DFT results

Q: What does PBE give for barium niobium titanium oxide (Ba2NbTiO6) (space group P4/mmm)?
A: The DOS near EF (about ±0.2 eV) is 0.201 states/eV per atom.

Q: What does GW (G₀W₀@PBE) give for ordered AlAs0.5Sb0.5 (space group R3m)?
A: The theoretical minimum direct band gap is 1.321 eV.